First-principles data

Formula, Space group, System, Theory, Lowest optical-branch frequency at the BZ center (negative for an imaginary mode) [cm-1]
intermetallic RuAu4Cu3, Pmmm, -, PBEsol, -33.21
naquite (FeSi), -, at a pressure of 8 GPa, LDA, 224.0
ordered In0.8Ga0.2Sb, I-4, -, PBEsol, 48.99
HgCu3S3Te, P3m1, -, PBEsol, 27.82
Ag2SiSe2S, Cmc21, -, MACE-MPA-0 (machine-learned potential), 21.83
alpha-KrF2, I4/mmm, at a pressure of 1 GPa, r2SCAN+D3(BJ), 152.9
Na4Y2ScInS8, C2/m, -, MACE-MPA-0 (machine-learned potential), 65.57
iridium indium fluoride IrInF6, R-3m, -, r2SCAN, -45.48
intermetallic MgGa6Al, P4/mmm, -, PBEsol, 39.37
ordered Zr0.5Ti0.5NiSi, P-4m2, -, N12, 132.7
intermetallic ScPtAuCu, Pmmm, -, PBEsol, 78.74
TaNbSe5, C2/m, -, MACE-MPA-0 (machine-learned potential), -34.79